A N interstitial defect (Nᵢ) in rutile germania (at the global minimum of its migration energy profile) was studied in r2SCAN meta-GGA (remark: not checked against measurements), where its relaxation volume in charge state -1 with the Fermi level at the valence band maximum equals 14.5 Å^3 and its V_rel (q = -1, E_F = CBM) equals 6.2 Å^3.
Within r2SCAN+rVV10, the reaction WF6 → WF5* + F* at a full inhibitor layer of acetylacetone (enol) (bound by Hacac → C5H7O2* + ½ H2; 3.4 per nm²) on bare TiN(100) (1.78 nm² cell) is found to have a q_Bader of the reacting Ti atom at the transition state of 2.04 e, a q_Bader of the reacting W atom at the transition state of 2.83 e and a q_Bader of the reacting F atom at the transition state of -0.76 e.
Within HSE06 hybrid DFT, a vacancy of S in free-standing monolayer MoS2 (2H) under 2% biaxial tension (remark: not checked against measurements) is found to have a q = 0 formation energy w.r.t. α-S of 3.21 eV, an E_form of the neutral defect, Mo-rich of 1.76 eV and an E_form of the neutral defect, S-rich of 3.21 eV.
tetragonal (P42/nmc) ZrO2 with Ni on 9.38% of the cation sites and compensating vacancies on 4.69% of the O sites (stress-free, one quasi-random Zr29Ni3O61 cell) was studied in r2SCAN+rVV10, where its effective coordination of Ni atoms equals 4.5, its mean Ni bond length equals 2.044 Å, its effective coordination of Zr atoms equals 6.8, its mean Zr bond length equals 2.151 Å, its effective coordination of O atoms equals 3.4 and its mean O bond length equals 2.144 Å.
the gas-phase dissociative electron attachment e⁻ + InH3(PMe3) → InH2(PMe3) + H⁻ was studied in r2SCAN-D4//ωB97X-D3(BJ) (remark: not checked against measurements), where its 0 K thermochemical threshold energy equals 2.32 eV.
cyclo[CH₂CH₂CH₂CHCHCH]* → chd* + H* on Ru(101̄5) (chd: 1,3-cyclohexadiene) was studied in harmonic transition-state theory on rev-vdW-DF2 (remark: this method missed its lab check on barriers), where its log10 k_f(200 °C) in s⁻¹ equals 12.4, its log10 k_f(300 °C) in s⁻¹ equals 12.6, its log10 k_f(400 °C) in s⁻¹ equals 12.7 and its common logarithm of the rate constant of the back reaction in s⁻¹ per site, at 300 °C and unit coverages equals 7.0.
Within HSE06 on r2SCAN geometries, crystalline InGaZnO₄ (R3m) at a substitutional Ti doping level of 1.4×10²¹/cm³ (Zn-site fraction 11.1%) (crystalline, separate Ga and Zn layers, periodic dopants (q = 0), undoped r2SCAN cell, w/o SOC) (remark: not checked against measurements) is found to have a band velocity at E_F normalised to the undoped value after correction for band folding by the dopant array of 1.01, a spectral weight of the unfolded band at the Fermi surface of 98 %, a proportion of the band's wavefunction weight on Ti sites at E = E_F of 0.8 % and a Fermi-surface band character from the original atom on the dopant site, before substitution of 0.9 %.
Within r2SCAN ΔSCF on r2SCAN+rVV10 geometries, an Al atom (in C6H19AlN3; bonded to 3 N, and to Si of the surface) of reacted Al(NMe2)3 (turned into C6H19AlN3 (with H from the slab, on Si)) on H–Si(100)(2×1) with one Si–H bond per dimer atom (adsorption density 0.85 nm⁻²) (remark: its lab check passed, but had no case like this; its calibration, in a metal, may not carry over; other products may be lower) is found to have an Al 2p3/2 binding energy (referenced to the vacuum level of the adsorbate-free surface, calibrated to one measured line) of 77.51 eV.
the transition state of the gas-phase oxygen transfer OsO4 + CO → OsO3 + CO2 (singlet reaction channel) was studied in ωB97X-D3(BJ) (remark: spin-contaminated), where its breaking Os–O bond length equals 1.83 Å, its Mayer bond order for the Os-O bond being cleaved equals 1.11, its C-O distance (forming bond) equals 1.63 Å and its Mayer bond order of the developing carbon–oxygen bond equals 0.54.
Within harmonic transition-state theory on optB88-vdW//rev-vdW-DF2, the CH₃N(C)CH₃* + O* → CH₃N(C)CH₂* + OH* step on the (110) surface of W (remark: the same calculation in rev-vdW-DF2 missed its lab check on barriers) is found to have a log10 of the site-normalized forward rate constant in s⁻¹ at unit coverages, 200 °C of -2.2, a log10 of the site-normalized forward rate constant in s⁻¹ at unit coverages, 300 °C of 0.3, a log10 of the site-normalized forward rate constant in s⁻¹ at unit coverages, 400 °C of 2.1 and a common logarithm of the rate constant of the back reaction in s⁻¹ per site, at 300 °C and unit coverages of 8.8.
Within PBE0-D3(BJ), the gas-phase reaction Y(EtCp)3 + HF → Y(EtCp)2F + EtCpH (remark: not checked against measurements; the reactants first form a complex; the barrier from the reactants' complex may be much higher) is found to have a one-step enthalpic barrier at 298 K, measured from the isolated reactants of -35.4 kJ/mol and a ΔS^‡ of the elementary step at 298 K and 1 bar, vs. separated reactants of -149 J/(mol K).
the aqueous cleavage of the Si-O bond of Si(SiH3)3-OH (a cluster model of silicon) by HF2⁻ (plus 3 explicit H2O, etchant conc. 1 M, proceeding associatively) was studied in ωB97M-V/SMD//B3LYP-D4 (remark: this method missed its lab check; in ωB97M-V/SMD it lies below a neighboring minimum, so is no barrier from that side), where its Gibbs free energy of TS2 (Si–O bond cleavage with H transfer) relative to the separated reactants at 25 °C equals 33.0 kJ/mol.
Within HSE06 hybrid DFT, Tc at the Si position (Tc_Si) in alpha-quartz silicon dioxide (energetically preferred configuration in each charge state) (remark: the supercell may bias an open shell's anisotropy; not checked against measurements) is found to have an E_f(strained) − E_f(unstrained) for q = +1 at E_F = E_VBM, hydrostatic ΔV/V_0 = -1.5% of 13 meV, an E_f(strained) − E_f(unstrained) for q = +1 at E_F = E_VBM, hydrostatic ΔV/V_0 = +1.5% of -8 meV, a change in defect formation energy at -2% biaxial strain in the (001) plane for charge state +1, with the Fermi level at the VBM of 11 meV, a change in defect formation energy at +2% biaxial strain in the (001) plane for charge state +1, with the Fermi level at the VBM of 8 meV, a strain-induced shift in formation energy for the lowest-energy defect orientation, uniaxial stress along [100], -1% strain, q = +1, E_F = E_VBM of -12 meV and a strain-induced shift in formation energy for the lowest-energy defect orientation, uniaxial stress along [100], +1% strain, q = +1, E_F = E_VBM of 1 meV.
Within rev-vdW-DF2, SiH₄ on unpassivated NiAl(110) (undissociated, 1.08 molecules/nm²) (remark: partly dissociated, with a bond stretched by over 18%) is found to have a shortest Si_ads–Ni_surf bond distance of 2.32 Å.
The reaction N-H* + Ru(EtCp)2 → N-Ru(EtCp)* + EtCpH (Ru(EtCp)2 = bis(ethylcyclopentadienyl)ruthenium) at a full inhibitor layer of butanal (bound by butanal → C4H8O*; 0.9 per nm²) on non-crystalline Si₃N₄ with 4.3 surface NH₂ and 4.3 surface NH per square nanometer (1.16 nm² supercell) was studied in HSE06-D3(BJ)//r2SCAN+rVV10 (remark: not checked against measurements; its edge-sharing tetrahedra may be unusually reactive; one patch of a glass that a learned potential made; the slab has a lower form), where its E_TS − E(separated reactants) equals 1.58 eV, its activation barrier from the adsorbed state equals 2.76 eV, its ΔE_TS, inhibited minus uninhibited surface, each at its best site equals -0.10 eV, its reaction energy from the separated reactants to the adsorbed products equals 0.75 eV and its E(separated products) − E(separated reactants) equals 1.77 eV.
wurtzite-structure AlN containing 8.33 at.% calcium and 8.33 at.% zirconium relative to total cations ((0001) film, in-plane biaxial strain +3%, a single quasi-random Al₄₀Ca₄Zr₄N₄₈ configuration) was studied in r2SCAN meta-GGA (remark: not checked against measurements), where its a-axis lattice constant equals 3.307 Å and its cell length c equals 4.928 Å.